Computed values

Calculations on Cl2 Hg1 Na2 O1 in Cmcm with r2SCAN+rVV10 shifted to the HSE06 gap yield a refractive index at 589 nm (along a) of 1.64, a refractive index at 589 nm (along b) of 1.73 and a refractive index at 589 nm (along c) of 1.77. With r2SCAN shifted to the HSE06 gap, we obtain for B3 Bi1 Cd4 O10 in Cm a refractive index at 589 nm (at 12° from c) of 1.98, a refractive index at 589 nm (along b) of 2.00 and a refractive index at 589 nm (at 22° from a) of 2.03. With r2SCAN shifted to the HSE06 gap, we obtain for I1 La1 O5 in C2/c a refractive index at 589 nm (along b) of 1.92, a refractive index at 589 nm (along c) of 1.94 and a refractive index at 589 nm (perpendicular to the bc plane) of 1.97. With r2SCAN shifted to the HSE06 gap, we obtain for Cu2 Lu1 O4 in I4_1/a a refractive index at 589 nm (across c) of 3.47 and a refractive index at 589 nm (along c) of 3.98. Calculations on Ba3 In2 O9 Pu1 in P-3m1 with r2SCAN shifted to the HSE06 gap yield a refractive index at 589 nm (across c) of 2.18 and a refractive index at 589 nm (along c) of 2.19. Calculations on orthorhombic perovskite CsCaI3 with r2SCAN shifted to the HSE06 gap+SOC yield a refractive index at 589 nm (along a) of 1.90, a refractive index at 589 nm (along b) of 1.90 and a refractive index at 589 nm (along c) of 1.89. With r2SCAN+rVV10 shifted to the HSE06 gap, we obtain for Au1 S1 in C2/m a refractive index at 589 nm (perpendicular to the ab plane) of 2.77, a refractive index at 589 nm (along a) of 4.73 and a refractive index at 589 nm (along b) of 5.00. With r2SCAN shifted to the HSE06 gap, we obtain for CaP in P-6m2 a refractive index at 589 nm (across c) of 2.80 and a refractive index at 589 nm (along c) of 4.56.